| formula | symmetry | case | functional | remark | result |
|---|---|---|---|---|---|
| RbVO2(SeO4)·3H2O | P21 | p-type carriers | HSE06 + SOC | The holes are so heavy that they may hop rather than move in bands, which the calculation assumes | Seebeck coefficient α for a doping density of 1e+18/cm³ at 900 K 799 μV/K; Seebeck coefficient α for a doping density of 1e+19/cm³ at 900 K 601 μV/K; Seebeck coefficient α for a doping density of 1e+20/cm³ at 900 K 402 μV/K; Seebeck coefficient α for a doping density of 1e+21/cm³ at 900 K 200 μV/K |
| cubic double perovskite Pb2ScTaO6 | - | - | r2SCAN | - | calculated SOC-corrected minimum direct gap 2.66 eV |
| Tl2C2O4 | P21/c | p-type carriers | r2SCAN + SOC | - | maximum PF/τ at room temperature 19 ×10¹⁰ W/(m K² s); maximum PF/τ at 600 K 32 ×10¹⁰ W/(m K² s); maximum PF/τ at 900 K 36 ×10¹⁰ W/(m K² s) |
| MgF2 | I41/amd | at 600 K | r2SCAN | - | κL 7.1 W/m-K; isotopically pure lattice thermal conductivity 7.1 W/m-K; lattice thermal conductivity at a grain size of 100 nm 6.1 W/m-K; thermal diffusivity α (lattice only) 2.2 mm²/s; constant-volume heat capacity 3.27 MJ/(m³ K); anharmonic phonon line width in % of frequency (heat-capacity-weighted average) 4.0 |